DFT results

| crystal | symmetry | functional | result |
|---|---|---|---|
| Mg$_{4}$ZrSnO$_{8}$ | #10 | PBEsol | shear modulus (Hill average) 80.34 GPa; Young's modulus (Hill average) 202.3 GPa; highest zone-centre vibration of the computed cell 699.2 cm⁻¹; energy of mixing from Mg2ZrO4 and Mg2SnO4 in the Pbam structure 0.233 meV/atom; Poisson's ratio (Hill average) 0.259; longitudinal speed of sound in a polycrystal 7.347 km/s |
| ordered SnS$_{0.5}$Se$_{1.5}$ | #12 | PET-MAD-S 1.6+D3(BJ) (machine-learned potential) | shear modulus (Hill average) 18.67 GPa; Young's modulus (Hill average) 47.36 GPa; Poisson's ratio (Hill average) 0.268 |
| Al4PAs3 | P3m1 | GFN1-xTB (tight binding) | shear modulus (Hill average) 30.10 GPa; Young's modulus (Hill average) 78.67 GPa; elastic constant C11 111.6 GPa; elastic constant C12 52.82 GPa; elastic constant C13 36.37 GPa; elastic constant C33 136.3 GPa |
| Ga$_{5}$PAs$_{2}$Sb$_{2}$ | #44 | PET-OMat-S (machine-learned potential) | shear modulus (Hill average) 35.71 GPa; Young's modulus (Hill average) 87.84 GPa; Poisson's ratio (Hill average) 0.230; Vickers hardness (empirical estimate) 5.393 GPa; longitudinal speed of sound in a polycrystal 4.498 km/s; transverse speed of sound in a polycrystal 2.664 km/s |
| TaZrSi | #69 | PET-OMAD-S (machine-learned potential) | shear modulus (Hill average) 91.17 GPa; Young's modulus (Hill average) 228.2 GPa; Poisson's ratio (Hill average) 0.251; longitudinal speed of sound in a polycrystal 5.318 km/s; transverse speed of sound in a polycrystal 3.066 km/s; elastic Debye temperature 393.1 K |
| SrCu4P2 | R-3m | PET-OMat-S (machine-learned potential) | shear modulus (Hill average) 32.22 GPa; Young's modulus (Hill average) 86.33 GPa; elastic constant C11 170.7 GPa; elastic constant C12 74.33 GPa; elastic constant C13 45.16 GPa; elastic constant C33 145.4 GPa |
| Ca3Cd2Sb4 | C2/m | PET-OMat-S (machine-learned potential) | shear modulus (Hill average) 18.72 GPa; Young's modulus (Hill average) 47.46 GPa; Poisson's ratio (Hill average) 0.267; longitudinal speed of sound in a polycrystal 3.337 km/s; transverse speed of sound in a polycrystal 1.881 km/s; elastic Debye temperature 202.7 K |
| K$_{2}$MgSnTe$_{4}$ | #121 | PET-OMAD-S (machine-learned potential) | shear modulus (Hill average) 12.72 GPa; Young's modulus (Hill average) 31.72 GPa; elastic constant C11 37.50 GPa; elastic constant C12 15.22 GPa; elastic constant C13 8.03 GPa; elastic constant C33 50.92 GPa |
| ZrZnGa | F-43m | PET-OMat-S (machine-learned potential) | shear modulus (Hill average) 40.48 GPa; Young's modulus (Hill average) 107.2 GPa; elastic constant C11 151.5 GPa; elastic constant C12 76.47 GPa; elastic constant C44 42.59 GPa; Poisson's ratio (Hill average) 0.324 |
| In3BP4 | P-4m2 | GFN1-xTB (tight binding) | shear modulus (Hill average) 25.96 GPa; Young's modulus (Hill average) 70.40 GPa; elastic constant C11 112.5 GPa; elastic constant C12 53.66 GPa; elastic constant C13 69.73 GPa; elastic constant C33 129.7 GPa |
| CsSrTlCl$_{6}$ | #149 | PET-MAD-S 1.6+D3(BJ) (machine-learned potential) | shear modulus (Hill average) 3.58 GPa; Young's modulus (Hill average) 9.84 GPa; elastic constant C11 23.65 GPa; elastic constant C12 16.30 GPa; elastic constant C13 10.56 GPa; elastic constant C33 11.65 GPa |
| Sr$_{3}$Ca$_{3}$GeO$_{8}$ | #12 | rigid-ion Morse (force field) | shear modulus (Hill average) 52.74 GPa; Young's modulus (Hill average) 132.7 GPa; highest zone-centre vibration of the computed cell 658.5 cm⁻¹; energy of mixing from Ca6GeO8 and Sr6GeO8 in the Fm-3m structure 33.55 meV/atom; Poisson's ratio (Hill average) 0.258; longitudinal speed of sound in a polycrystal 6.217 km/s |
| TiIrZnAl | #216 | PET-OMat-S (machine-learned potential) | shear modulus (Hill average) 47.33 GPa; Young's modulus (Hill average) 129.7 GPa; elastic constant C11 183.1 GPa; elastic constant C12 157.7 GPa; elastic constant C44 104.7 GPa; Poisson's ratio (Hill average) 0.370 |
| InGa$_{5}$As$_{5}$Sb | #156 | PET-OMat-S (machine-learned potential) | shear modulus (Hill average) 31.73 GPa; Young's modulus (Hill average) 79.44 GPa; elastic constant C11 98.52 GPa; elastic constant C12 37.55 GPa; elastic constant C13 22.54 GPa; elastic constant C33 117.9 GPa |
| Ti$_{3}$Ru$_{2}$Zn | #123 | PET-OMAD-S (machine-learned potential) | shear modulus (Hill average) 83.57 GPa; Young's modulus (Hill average) 214.5 GPa; elastic constant C11 301.3 GPa; elastic constant C12 102.5 GPa; elastic constant C13 112.4 GPa; elastic constant C33 236.0 GPa |
| ZrTiZnN | #10 | PET-OMat-S (machine-learned potential) | shear modulus (Hill average) 72.55 GPa; Young's modulus (Hill average) 180.7 GPa; highest zone-centre vibration of the computed cell 586.4 cm⁻¹; energy of mixing from Ti2ZnN and Zr2ZnN in the R-3m structure 48.83 meV/atom; Poisson's ratio (Hill average) 0.245; longitudinal speed of sound in a polycrystal 5.943 km/s |
| SrZrSO$_{6}$ | #149 | PBEsol | shear modulus (Hill average) 47.23 GPa; Young's modulus (Hill average) 123.8 GPa; elastic constant C11 247.7 GPa; elastic constant C12 139.1 GPa; elastic constant C13 52.33 GPa |
| LaScAg$_{2}$F$_{8}$ | #139 | PBEsol | shear modulus (Hill average) 25.74 GPa; Young's modulus (Hill average) 70.21 GPa; highest zone-centre vibration of the computed cell 450.4 cm⁻¹; Poisson's ratio (Hill average) 0.364; longitudinal speed of sound in a polycrystal 4.707 km/s; transverse speed of sound in a polycrystal 2.177 km/s |
| Lu$_{3}$ScTi$_{2}$Co$_{6}$ | #8 | MACE-MPA-0 (machine-learned potential) | shear modulus (Hill average) 46.03 GPa; Young's modulus (Hill average) 119.8 GPa; highest zone-centre vibration of the computed cell 242.8 cm⁻¹; energy of mixing from Sc2TiCo3 and Lu2TiCo3 in the Cmmm structure 5.107 meV/atom; Poisson's ratio (Hill average) 0.301; longitudinal speed of sound in a polycrystal 4.233 km/s |
| Y4BiP2Se | P2/m | MACE-MPA-0 (machine-learned potential) | shear modulus (Hill average) 48.26 GPa; Young's modulus (Hill average) 119.2 GPa; Poisson's ratio (Hill average) 0.235; longitudinal speed of sound in a polycrystal 4.897 km/s; transverse speed of sound in a polycrystal 2.884 km/s; elastic Debye temperature 324.4 K |
| V5Ir | Cmmm | SevenNet-l3i5 (machine-learned potential) | shear modulus (Hill average) 52.82 GPa; Young's modulus (Hill average) 146.3 GPa; Poisson's ratio (Hill average) 0.385; longitudinal speed of sound in a polycrystal 5.627 km/s; transverse speed of sound in a polycrystal 2.431 km/s; elastic Debye temperature 340.6 K |
| LiSr2AgSb2 | P-6m2 | BEEF-vdW | shear modulus (Hill average) 25.61 GPa; Young's modulus (Hill average) 61.79 GPa; elastic constant C11 86.07 GPa; elastic constant C12 24.87 GPa; elastic constant C13 16.35 GPa |
| HgIn$_{2}$TeSe$_{3}$ | #8 | PET-OMAD-S (machine-learned potential) | shear modulus (Hill average) 14.95 GPa; Young's modulus (Hill average) 38.72 GPa; highest zone-centre vibration of the computed cell 201.6 cm⁻¹; energy of mixing from HgIn2Se4 and HgIn2Te4 in the P-42m structure 1.447 meV/atom; Poisson's ratio (Hill average) 0.295; longitudinal speed of sound in a polycrystal 2.862 km/s |
| CaPbSSe | R3m | PET-OMAD-S (machine-learned potential) | shear modulus (Hill average) 28.06 GPa; Young's modulus (Hill average) 71.13 GPa; elastic constant C11 82.27 GPa; elastic constant C12 25.93 GPa; elastic constant C13 40.54 GPa; elastic constant C33 81.89 GPa |
| MoTaNb2W4 | C2/m | PET-OMat-S (machine-learned potential) | shear modulus (Hill average) 85.17 GPa; Young's modulus (Hill average) 228.9 GPa; Poisson's ratio (Hill average) 0.344; longitudinal speed of sound in a polycrystal 4.918 km/s; transverse speed of sound in a polycrystal 2.398 km/s; elastic Debye temperature 313.2 K |
| LiCuTe | #216 | PET-OMat-S (machine-learned potential) | shear modulus (Hill average) 19.22 GPa; Young's modulus (Hill average) 50.70 GPa; elastic constant C11 63.41 GPa; elastic constant C12 38.34 GPa; elastic constant C44 25.60 GPa; Poisson's ratio (Hill average) 0.319 |
| Sn2CSi5 | Cmm2 | PBEsol | shear modulus (Hill average) 43.53 GPa; Young's modulus (Hill average) 111.9 GPa; Poisson's ratio (Hill average) 0.285; Vickers hardness (empirical estimate) 6.574 GPa; longitudinal speed of sound in a polycrystal 6.013 km/s; transverse speed of sound in a polycrystal 3.295 km/s |
| CdZnAl$_{4}$O$_{8}$ | #160 | PET-MAD-S 1.6 (machine-learned potential) | shear modulus (Hill average) 73.93 GPa; Young's modulus (Hill average) 196.4 GPa; elastic constant C11 307.0 GPa; elastic constant C12 128.1 GPa; elastic constant C13 126.2 GPa; elastic constant C33 346.3 GPa |
| AgO₄Se | P1̄ | PBEsol | shear modulus (Hill average) 11.05 GPa; Young's modulus (Hill average) 28.43 GPa; Poisson's ratio (Hill average) 0.286; longitudinal speed of sound in a polycrystal 2.886 km/s; transverse speed of sound in a polycrystal 1.580 km/s; elastic Debye temperature 209.6 K |
| Cd$_{2}$Hg$_{2}$SeTe$_{3}$ | #156 | PET-OMat-S (machine-learned potential) | shear modulus (Hill average) 13.02 GPa; Young's modulus (Hill average) 34.76 GPa; elastic constant C11 53.78 GPa; elastic constant C12 29.11 GPa; elastic constant C13 22.19 GPa; elastic constant C33 60.96 GPa |
| Zn4SeTe3 | R3m | PET-OMAD-S (machine-learned potential) | shear modulus (Hill average) 23.86 GPa; Young's modulus (Hill average) 61.93 GPa; elastic constant C11 89.02 GPa; elastic constant C12 34.97 GPa; elastic constant C13 29.30 GPa; elastic constant C33 94.86 GPa |
| Li$_{4}$OCl$_{2}$ | #139 | LDA | shear modulus (Hill average) 31.87 GPa; Young's modulus (Hill average) 79.04 GPa; elastic constant C11 97.08 GPa; elastic constant C12 24.08 GPa; elastic constant C13 31.67 GPa |